First-principles data

silicon dioxide (SiO2) (P41212), tetragonal α-cristobalite, [100] shear on (010) planes, relaxed in all other stresses; DFT (r2SCAN); ε⊥ (normal to the slip plane) at shear strain γ = 21% -2.5 %; ε⊥ (normal to the slip plane) at shear strain γ = 24.5% -3.5 %; ε⊥ (normal to the slip plane) at shear strain γ = 28% -4.7 %; ε⊥ (normal to the slip plane) at shear strain γ = 31.5% -5.8 %; ε⊥ (normal to the slip plane) at shear strain γ = 35% -6.9 %; ε⊥ (normal to the slip plane) at shear strain γ = 38.5% -8.0 %
CoAl (Pm-3m), in shear on (123) along [11-1], other stresses relaxed; DFT (r2SCAN) (remark: run without spin, though a magnetic state lies lower at the highest stress); ε⊥ (normal to the slip plane) at shear strain γ = 21% 2.3 %; ε⊥ (normal to the slip plane) at shear strain γ = 24.5% 3.1 %; ε⊥ (normal to the slip plane) at shear strain γ = 26.2% 3.6 %; ε⊥ (normal to the slip plane) at shear strain γ = 28% 4.0 %
platinum dialuminide (PtAl2) (Fm-3m), fluorite structure, (001)[110] shear, other stress components relaxed; DFT (r2SCAN) (remark: past the first instability in r2SCAN); ε⊥ (normal to the slip plane) at shear strain γ = 31.5% -10.0 %; ε⊥ (normal to the slip plane) at shear strain γ = 35% -11.1 %; ε⊥ (normal to the slip plane) at shear strain γ = 38.5% -12.0 %; ε⊥ (normal to the slip plane) at shear strain γ = 42% -12.2 %; ε⊥ (normal to the slip plane) at shear strain γ = 42.9% -12.5 %
CuBe (Pm-3m), pure shear stress on the (110) plane in the [001] direction; DFT (r2SCAN); ε⊥ (normal to the slip plane) at shear strain γ = 1.4% 0.0 %; ε⊥ (normal to the slip plane) at shear strain γ = 3.5% 0.2 %; ε⊥ (normal to the slip plane) at shear strain γ = 7% 0.9 %; ε⊥ (normal to the slip plane) at shear strain γ = 10.5% 2.0 %
indium(III) arsenide (InAs) (F-43m), shear plane (111), shear direction [11-2], constant isotropic confining pressure 4 GPa, all other stresses relaxed, stress and strain zeroed after pressurization; DFT (r2SCAN); ε⊥ (normal to the slip plane) at shear strain γ = 21% -0.5 %; ε⊥ (normal to the slip plane) at shear strain γ = 24.5% -0.7 %; ε⊥ (normal to the slip plane) at shear strain γ = 28% -1.1 %; ε⊥ (normal to the slip plane) at shear strain γ = 31.5% -1.5 %; ε⊥ (normal to the slip plane) at shear strain γ = 35% -1.9 %; ε⊥ (normal to the slip plane) at shear strain γ = 38.5% -2.4 %
Pd2Al3 (P-3m1), D513 structure, in shear on (10-11) along [-12-10], other stresses relaxed; DFT (r2SCAN) (remark: the indices depend on the axes' setting, which may be turned 180° about c from the usual one); ε⊥ (normal to the slip plane) at shear strain γ = 1.4% 0.0 %; ε⊥ (normal to the slip plane) at shear strain γ = 3.5% 0.0 %; ε⊥ (normal to the slip plane) at shear strain γ = 7% 0.0 %; ε⊥ (normal to the slip plane) at shear strain γ = 10.5% 0.0 %; ε⊥ (normal to the slip plane) at shear strain γ = 14% 0.0 %; ε⊥ (normal to the slip plane) at shear strain γ = 17.5% 0.0 %
strontium fluoride (SrF2) (Fm-3m), fluorite structure, (001)[100] shear, other stress components relaxed; DFT (r2SCAN); ε⊥ (normal to the slip plane) at shear strain γ = 1.4% 0.0 %; ε⊥ (normal to the slip plane) at shear strain γ = 3.5% 0.0 %; ε⊥ (normal to the slip plane) at shear strain γ = 7% 0.1 %; ε⊥ (normal to the slip plane) at shear strain γ = 10.5% 0.2 %; ε⊥ (normal to the slip plane) at shear strain γ = 14% 0.3 %; ε⊥ (normal to the slip plane) at shear strain γ = 17.5% 0.7 %
ZnSe (F-43m), in shear on (111) along [11-2], other stresses relaxed; DFT (r2SCAN); ε⊥ (normal to the slip plane) at shear strain γ = 42% -2.3 %; ε⊥ (normal to the slip plane) at shear strain γ = 45.5% -2.5 %; ε⊥ (normal to the slip plane) at shear strain γ = 49% -2.8 %; ε⊥ (normal to the slip plane) at shear strain γ = 52.5% -3.0 %; ε⊥ (normal to the slip plane) at shear strain γ = 56% -3.2 %; ε⊥ (normal to the slip plane) at shear strain γ = 59.5% -3.4 %